{"formula": "orthorhombic RhPd5", "sg": "Cmmm", "case": "(100)-oriented surface, 7.7 Å film", "xc": "WC", "remark": "doubtful", "DOS near E_F (about ±0.2 eV) [states/eV per atom]": 2.147}
{"formula": "tetragonal Zr5Ru4Ni", "sg": "P4/mmm", "case": "(110)-oriented surface, 9.1 Å film", "xc": "hybrid DFT (HSE06)", "DOS near E_F (about ±0.2 eV) [states/eV per atom]": 0.572}